Calculated properties

optB88-vdW//rev-vdW-DF2 gives the reaction Ru(EtCp)2* → Ru(EtCp)* + (EtCp)* on Ru(0001) precovered with 7.5 CO per nm² (1.59 nm² cell) (remark: the same calculation in rev-vdW-DF2 missed its lab check on clean surfaces' barriers; the clean surface's value is doubtful; DFT didn't follow the whole path) a transition-state destabilization relative to the clean surface, both energies referenced to the gas (positive = less stable) of -0.73 eV. RPBE//rev-vdW-DF2 gives the reaction MoO2(acac)2* → MoO2(CH3C(O)CHC(CH2)O)(acac)* + H* on Mo(321) precovered with 5.4 Si per nm² (1.67 nm² cell, acac: acetylacetonate) (remark: the clean surface was searched harder than the layer; it binds differently on the clean surface) a transition-state destabilization relative to the clean surface, both energies referenced to the gas (positive = less stable) of 2.90 eV. rev-vdW-DF2 gives the reaction chd* → cyclo[CH2CHCHCHCHCH]* + H* on Rh(111) precovered with 1.9 (Cp) per nm² (1.57 nm² cell, chd: 1,3-cyclohexadiene) (remark: this method missed its lab check on clean surfaces' barriers; the clean surface's cell may differ in width; the clean surface's value is doubtful) a transition-state destabilization relative to the clean surface, both energies referenced to the gas (positive = less stable) of 0.30 eV. RPBE//rev-vdW-DF2 predicts that the step NH3* + F* → NH2* + HF* on Ir(211) with a preadsorbed F coverage of 12.8 nm⁻² (lateral cell area: 1.09 nm²) (remark: it binds differently on the clean surface) has a transition-state destabilization relative to the clean surface, both energies referenced to the gas (positive = less stable) of 1.01 eV.